An ordered monolayer of the phosphonic acid C7H9O3P (R-PO(OH)2 → RPO3H* + H*, R = benzyl, H* on a surface anion) on clean (0001) facet of α-phase Al2O3 (areal density 3.41 nm⁻², 2-molecule supercell) was studied in r²SCAN+rVV10 on rev-vdW-DF2 geometries (remark: this kind of calculation missed its lab check; such changes were mostly too negative; protons moved, so the layer isn't quite the equation's product; includes a rearrangement of the surface), where its surface-dipole contribution to the work function change on coating (vacuum-level step, no band bending) equals -0.17 eV.

Within BEEF-vdW on rev-vdW-DF2 geometries, an ordered monolayer of the phosphonic acid C4H11O3P (R-PO(OH)2 → RPO3H* + ½ H2, R = butyl) on bare WC(0001), ending in W (areal density 3.9 nm⁻², 2-molecule supercell) (remark: this kind of calculation missed its lab check; such changes were mostly too negative) is found to have a work function shift relative to the uncoated surface of -2.64 eV.

An ordered monolayer of the carboxylic acid C13H26O2 (R-COOH → RCOO* + ½ H2, R = dodecyl) on clean copper (110) surface (areal density 5.58 nm⁻², 1-molecule supercell) was studied in rev-vdW-DF2 (remark: this kind of calculation missed its lab check; such changes were mostly too negative; a thicker slab binds a little more weakly), where its work function shift relative to the uncoated surface equals -0.12 eV.

An ordered monolayer of the alkyne C6H10 (R-C≡CH → RCC* + ½ H2, R = butyl) on clean silver (111) surface (areal density 4.63 nm⁻², 1-molecule supercell) was studied in r²SCAN+rVV10 on rev-vdW-DF2 geometries (remark: this kind of calculation missed its lab check; such changes were mostly too negative), where its work function shift relative to the uncoated surface equals -1.59 eV.

An ordered monolayer of the aminosilane C15H36N2Si (O-H* + R-SiMe2(NMe2) → O-SiMe2R* + HNMe2, R = 11-aminoundecyl) on hydroxylated (0001) surface of α-quartz SiO2 (geminal silanols, 9.7 OH/nm²) (areal density 2.44 nm⁻², 2-molecule supercell) was studied in optB88-vdW on rev-vdW-DF2 geometries (remark: this kind of calculation missed its lab check; such changes were mostly too negative), where its surface-dipole contribution to the work function change on coating (vacuum-level step, no band bending) equals -0.62 eV.

Within rev-vdW-DF2, an ordered monolayer of the phosphonic acid C12H11O3P (R-PO(OH)2 → RPO3H* + H*, R = biphenyl-4-yl, H* on a surface anion) on bare (10-10)-oriented AlN surface (areal density 2.59 nm⁻², 2-molecule supercell) (remark: this kind of calculation missed its lab check; such changes were mostly too negative; protons moved, so the layer isn't quite the equation's product) is found to have a surface-dipole contribution to the work function change on coating (vacuum-level step, no band bending) of 1.43 eV.

An ordered monolayer of the phosphonic acid C10H6F17O3P (R-PO(OH)2 → RPO3* + H2, R = 1H,1H,2H,2H-perfluorodecyl) on bare Al(111) (2.42 molecules per nm², 1 per cell) was studied in r²SCAN+rVV10 on rev-vdW-DF2 geometries (remark: this kind of calculation missed its lab check; such changes were mostly too negative; a thicker slab binds a little more weakly), where its work function shift relative to the uncoated surface equals 0.44 eV.

Within BEEF-vdW on rev-vdW-DF2 geometries, an ordered monolayer of the aminosilane C16H37NSi (O-H* + R-SiMe2(NMe2) → O-SiMe2R* + HNMe2, R = dodecyl) on (0001) face of 4H-SiC fully covered with OH, one on each surface Si atom (areal density 2.04 nm⁻², 1-molecule supercell) (remark: this kind of calculation missed its lab check; on the hexagonally stacked one of this polytype's two terraces; such changes were mostly too negative; the uncoated slab has two close forms, which differ in work function) is found to have a surface-dipole contribution to the work function change on coating (vacuum-level step, no band bending) of 0.07 eV.

Within optB88-vdW on rev-vdW-DF2 geometries, an ordered monolayer of the thiol C4H10S (R-SH → RS* + H*, R = butyl, H* on a surface anion) on bare tetragonal SrTiO3(001), TiO2-ended (areal density 4.95 nm⁻², 3-molecule supercell) (remark: this kind of calculation missed its lab check; such changes were mostly too negative; protons moved, so the layer isn't quite the equation's product) is found to have a surface-dipole contribution to the work function change on coating (vacuum-level step, no band bending) of -0.27 eV.

Within BEEF-vdW on rev-vdW-DF2 geometries, an ordered monolayer of the thiol C11H24OS (R-SH → RS* + ½ H2, R = 11-hydroxyundecyl) on bare Ir(111) (5.24 molecules per nm², 1 per cell) (remark: this kind of calculation missed its lab check; such changes were mostly too negative) is found to have a work function shift relative to the uncoated surface of -1.92 eV.

Within optB88-vdW on rev-vdW-DF2 geometries, an ordered monolayer of the alcohol C8H18O (R-OH → RO* + ½ H2, R = octyl) on bare Ni(111) (3.85 molecules per nm², 1 per cell) (remark: this kind of calculation missed its lab check; such changes were mostly too negative; noisy by about 0.05 eV) is found to have a work function shift relative to the uncoated surface of -1.89 eV.

Within optB88-vdW on rev-vdW-DF2 geometries, an ordered monolayer of the carboxylic acid C12H25NO2 (R-COOH → RCOO* + H*, R = 11-aminoundecyl, H* on a surface anion) on ZrO2(-111) (monoclinic, clean surface) (areal density 2.25 nm⁻², 1-molecule supercell) (remark: this kind of calculation missed its lab check; such changes were mostly too negative) is found to have a surface-dipole contribution to the work function change on coating (vacuum-level step, no band bending) of -0.68 eV.

Within optB88-vdW on rev-vdW-DF2 geometries, an ordered monolayer of the thiol C12H26S (R-SH → RS* + H*, R = dodecyl, H* on a surface anion) on clean β-Ga2O3(010) (areal density 2.91 nm⁻², 2-molecule supercell) (remark: this kind of calculation missed its lab check; such changes were mostly too negative) is found to have a surface-dipole contribution to the work function change on coating (vacuum-level step, no band bending) of -1.26 eV.

Within rev-vdW-DF2, an ordered monolayer of the phosphonic acid C6H7O3P (R-PO(OH)2 → RPO3* + H2, R = phenyl) on bare Pt(111) (5 molecules per nm², 2 per cell) (remark: this kind of calculation missed its lab check; such changes were mostly too negative) is found to have a work function shift relative to the uncoated surface of -1.93 eV.

Within BEEF-vdW on rev-vdW-DF2 geometries, an ordered monolayer of the thiol C11H25NS (R-SH → RS* + H*, R = 11-aminoundecyl, H* on a surface anion) on clean rutile TiO2(110) slab (areal density 2.61 nm⁻², 1-molecule supercell) (remark: this kind of calculation missed its lab check; sensitive to the slab's thickness; such changes were mostly too negative) is found to have a surface-dipole contribution to the work function change on coating (vacuum-level step, no band bending) of -1.34 eV.

Within optB88-vdW on rev-vdW-DF2 geometries, an ordered monolayer of the phosphonic acid C12H27O3P (R-PO(OH)2 → RPO3H* + ½ H2, R = dodecyl) on clean rhenium (0001) surface (areal density 3.81 nm⁻², 1-molecule supercell) (remark: this kind of calculation missed its lab check; such changes were mostly too negative; noisy by about 0.05 eV) is found to have a work function shift relative to the uncoated surface of -2.34 eV.

An ordered monolayer of the sulfonic acid C12H26O3S (R-SO3H → RSO3* + ½ H2, R = dodecyl) on clean gold (111) surface (areal density 3.92 nm⁻², 2-molecule supercell) was studied in BEEF-vdW on rev-vdW-DF2 geometries (remark: this kind of calculation missed its lab check; such changes were mostly too negative; without the herringbone reconstruction), where its work function shift relative to the uncoated surface equals 0.09 eV.

Within r²SCAN+rVV10 on rev-vdW-DF2 geometries, an ordered monolayer of the phosphonic acid C6H7O3P (R-PO(OH)2 → RPO3* + H2, R = phenyl) on bare RuAl(110) (3.19 molecules per nm², 2 per cell) (remark: this kind of calculation missed its lab check; r2SCAN+rVV10's magnetism here may be an artefact; such changes were mostly too negative; the molecules pull a cation off the surface, and may etch it) is found to have a work function shift relative to the uncoated surface of -1.59 eV.

An ordered monolayer of the thiol C6HF5S (R-SH → RS* + ½ H2, R = pentafluorophenyl) on clean ruthenium (0001) surface (areal density 3.17 nm⁻², 2-molecule supercell) was studied in r²SCAN+rVV10 on rev-vdW-DF2 geometries (remark: this kind of calculation missed its lab check; such changes were mostly too negative; a ring has leant over, and binds through its carbons), where its work function shift relative to the uncoated surface equals 0.16 eV.

Within optB88-vdW on rev-vdW-DF2 geometries, an ordered monolayer of the sulfonic acid C12H26O3S (R-SO3H → RSO3* + ½ H2, R = dodecyl) on clean tantalum (110) surface (areal density 4.35 nm⁻², 1-molecule supercell) (remark: this kind of calculation missed its lab check; such changes were mostly too negative; noisy by about 0.05 eV; its size may be too small, as electrons can leak through the layer) is found to have a work function shift relative to the uncoated surface of -3.42 eV.

An ordered monolayer of the alcohol C8H18O (R-OH → RO* + H*, R = octyl, H* on a surface anion) on clean rutile SnO2(110) slab (areal density 2.33 nm⁻², 1-molecule supercell) was studied in BEEF-vdW on rev-vdW-DF2 geometries (remark: this kind of calculation missed its lab check; sensitive to the slab's thickness; such changes were mostly too negative), where its surface-dipole contribution to the work function change on coating (vacuum-level step, no band bending) equals -1.19 eV.

Within rev-vdW-DF2, an ordered monolayer of the alkyne C14H26 (Si-H* + R-C≡CH → Si-CH=CHR*, R = dodecyl) on Si(110), with one H on each top Si atom (4.79 molecules per nm², 2 per cell) (remark: this kind of calculation missed its lab check; such changes were mostly too negative) is found to have a surface-dipole contribution to the work function change on coating (vacuum-level step, no band bending) of -1.05 eV.

An ordered monolayer of the thiol C6H6S (R-SH → RS* + ½ H2, R = phenyl) on bare TiC(100) (3.57 molecules per nm², 1 per cell) was studied in BEEF-vdW on rev-vdW-DF2 geometries (remark: this kind of calculation missed its lab check; such changes were mostly too negative), where its work function shift relative to the uncoated surface equals -1.50 eV.

Within r²SCAN+rVV10 on rev-vdW-DF2 geometries, an ordered monolayer of the sulfonic acid C6H6O3S (R-SO3H → RSO3* + H*, R = phenyl, H* on a surface anion) on bare ZnO(10-10) in the wurtzite structure (areal density 2.39 nm⁻², 2-molecule supercell) (remark: this kind of calculation missed its lab check; such changes were mostly too negative) is found to have a surface-dipole contribution to the work function change on coating (vacuum-level step, no band bending) of -0.63 eV.

Within rev-vdW-DF2, an ordered monolayer of the carboxylic acid C12H24O3 (R-COOH → RCOO* + ½ H2, R = 11-hydroxyundecyl) on bare Co(0001) (4.76 molecules per nm², 1 per cell) (remark: this kind of calculation missed its lab check; such changes were mostly too negative) is found to have a work function shift relative to the uncoated surface of -2.22 eV.

Within r²SCAN+rVV10 on rev-vdW-DF2 geometries, an ordered monolayer of the aminosilane C14H16F17NSi (O-H* + R-SiMe2(NMe2) → O-SiMe2R* + HNMe2, R = 1H,1H,2H,2H-perfluorodecyl) on HfO2(001) (monoclinic), hydroxylated, 7.6 bridging OH·nm⁻² (areal density 2.53 nm⁻², 2-molecule supercell) (remark: this kind of calculation missed its lab check; such changes were mostly too negative) is found to have a surface-dipole contribution to the work function change on coating (vacuum-level step, no band bending) of 0.51 eV.

An ordered monolayer of the thiol C7H8S (R-SH → RS* + ½ H2, R = benzyl) on bare Mo(110) (3.58 molecules per nm², 1 per cell) was studied in r²SCAN+rVV10 on rev-vdW-DF2 geometries (remark: this kind of calculation missed its lab check; such changes were mostly too negative), where its work function shift relative to the uncoated surface equals -1.62 eV.